Simulation summary

PtAgAu<sub>2</sub> [P4/mmm]; DFT-r2SCAN; Au quadrupolar coupling constant C<sub>Q</sub> (absolute value): 16.7 MHz; highest Au NQR frequency: 8.35 MHz